First-principles data

Within rev-vdW-DF2, the Vac_{Ge}^0 defect in rhombohedral Zn3GeO4 [R3m] (32-atom cell, from the pure elements) is found to have a defect formation enthalpy ΔHf of 0.21 eV.
Within PBE, a neutral In vacancy in La3InC [Pm-3m] (40-atom cell, from the pure elements) (remark: doubtful: it includes the strain energy of another functional's geometry) is found to have a defect formation enthalpy ΔHf of 2.70 eV.
Within PBE, the Vac_{O}^0 defect (next to 1 Ge, 1 Hf and 1 Ti) in orthorhombic HfTiGe2O8 [Immm] (36-atom cell, from the pure elements) is found to have a defect formation enthalpy ΔHf of 4.38 eV.
The Lu_{i}^0 defect in tetragonal LuTe2 [P4/nmm] (24-atom cell, Te-rich) was studied in PBE (remark: doubtful: it includes the strain energy of another functional's geometry), where its defect formation enthalpy ΔHf equals 6.09 eV.
The In_{Ni}^0 defect in cubic Ni2MnIn [Fm-3m] (32-atom cell, from the pure elements) was studied in r2SCAN (remark: doubtful: it includes the strain energy of another functional's geometry), where its defect formation enthalpy ΔHf equals 1.43 eV.
The Vac_{Si}^0 defect in hexagonal W2CSi [P6_3/mmc] (32-atom cell, from the pure elements) was studied in r2SCAN (remark: doubtful: the cells may differ in a second way, such as a distortion that only some of them made, so their differences needn't come from the stated change), where its defect formation enthalpy ΔHf equals 0.51 eV.
The Vac_{N}^0 defect (next to 4 Hf and 2 Ti) in cubic Hf3TiN4 [Pm-3m] (32-atom cell, from the pure elements) was studied in PBEsol (remark: doubtful: it includes the strain energy of another functional's geometry), where its defect formation enthalpy ΔHf equals 3.53 eV.
The Vac_{O}^0 defect (site 3 of 4) in monoclinic ZrTiO4 [P2_1/m] (24-atom cell, from the pure elements) was studied in MACE-MPA-0 (machine-learned potential), where its defect formation enthalpy ΔHf equals 5.36 eV.
Within PET-OMAD-S (machine-learned potential), the Vac_{Si}^0 defect (site 3 of 3) in orthorhombic Si3Ge2Sn [Imm2] (30-atom cell, from the pure elements) is found to have a defect formation enthalpy ΔHf of 0.96 eV.
Within r²SCAN+D3(BJ), the Sn_{i}^0 defect in monoclinic MgSnO2 [Pm] (24-atom cell, from the pure elements) is found to have a defect formation enthalpy ΔHf of 1.70 eV.
The P_{Al}^0 defect (next to 4 P) in trigonal Al3P2As [P3m1] (24-atom cell, from the pure elements) was studied in r2SCAN (remark: doubtful: it includes the strain energy of another functional's geometry), where its defect formation enthalpy ΔHf equals 3.31 eV.
The Ta_{Ti}^0 defect in hexagonal TiTaSi2 [P-6m2] (36-atom cell, from the pure elements) was studied in PET-MAD-S 1.6 (machine-learned potential), where its defect formation enthalpy ΔHf equals 0.30 eV.
Within PBEsol, a neutral Al vacancy in Nb6AlGa [Pm-3] (32-atom cell, from the pure elements) is found to have a defect formation enthalpy ΔHf of 4.02 eV.
Within LAK, a neutral Si-on-Ge antisite (next to 1 Pb and 3 Si) in PbSiGe2 [P3m1] (32-atom cell, from the pure elements) (remark: doubtful: it includes the strain energy of another functional's geometry) is found to have a defect formation enthalpy ΔHf of 0.21 eV.
Within MS2, the Vac_{Si}^0 defect (next to 4 Si) in orthorhombic Ge3Si5 [Amm2] (under +4.5% of biaxial strain in the (001) plane, 32-atom cell, Ge-rich) (remark: doubtful: it includes the strain energy of another functional's geometry) is found to have a defect formation enthalpy ΔHf of 4.37 eV.
The Li_{i}^0 defect in tetragonal Cu4NH [P-42m] (under +1.2% of biaxial strain in the (001) plane, 24-atom cell, from the pure elements) was studied in SevenNet-l3i5 (machine-learned potential), where its defect formation enthalpy ΔHf equals -1.14 eV.
Within PBEsol, a neutral Sb vacancy in GaAlAsSb [R3m] (28-atom cell, from the pure elements) is found to have a defect formation enthalpy ΔHf of 2.43 eV.
The Zr_{V}^0 defect in C15 ZrV2 (24-atom cell, V-rich) was studied in PBEsol, where its defect formation enthalpy ΔHf equals 0.44 eV.
The Vac_{O}^0 defect (next to 1 Hf and 1 Zr) in tetragonal Hf3ZrO8 [I-42m] (24-atom cell, from the pure elements) was studied in PBE, where its defect formation enthalpy ΔHf equals 5.98 eV.
The Vac_{Sb}^0 defect (next to 3 Ga and 1 In) in trigonal In2GaSb3 [P3m1] (24-atom cell, from the pure elements) was studied in PBE+D3(BJ) (remark: doubtful: it includes the strain energy of another functional's geometry), where its defect formation enthalpy ΔHf equals 2.32 eV.
Within WC, a neutral Te vacancy in HgTe [F-43m] (32-atom cell, Te-rich) (remark: doubtful: it includes the strain energy of another functional's geometry) is found to have a defect formation enthalpy ΔHf of 3.78 eV.
The Vac_{Zn}^0 defect (site 1 of 4) in monoclinic MgZn4Te5 [Cm] (30-atom cell, from the pure elements) was studied in PBE+D3 (remark: doubtful: it includes the strain energy of another functional's geometry), where its defect formation enthalpy ΔHf equals 1.90 eV.
A neutral Si vacancy (next to 2 Co, 2 Ni and 6 Si) in CoNi3Si8 [Pmmm] (24-atom cell, from the pure elements) was studied in PBE (remark: doubtful: it includes the strain energy of another functional's geometry), where its defect formation enthalpy ΔHf equals 1.52 eV.
Within TPSS, the Vac_{S}^0 defect (site 5 of 5) in monoclinic Mg2Zn3S5 [Cm] (30-atom cell, from the pure elements) (remark: doubtful: it includes the strain energy of another functional's geometry) is found to have a defect formation enthalpy ΔHf of 3.95 eV.